## Hf0.5Zr0.5O2 in the tetragonal P42/nmc structure with Y replacing 6.25% of the cations, charge-balanced by vacancies on 1.56% of the O sites, epitaxially strained to the (001) plane of the polar phase at +1% biaxial strain, in its own lowest-energy orientation, single Hf15Zr15Y2O63 SQS
DFT-PBEsol results
remark: the same calculation in r2SCAN+rVV10 missed its lab check; the tetragonal cell is distorted, and is tetragonal only on average
mean static dielectric constant at fixed strain: 38.1
static relative permittivity perpendicular to the film plane, strain held fixed, 4-fold axis lying in the plane: 43.7
ε_min^S (static, smallest principal value): 22.6
intermediate principal static κ at fixed strain: 33.6
highest principal static relative permittivity at constant strain: 58.0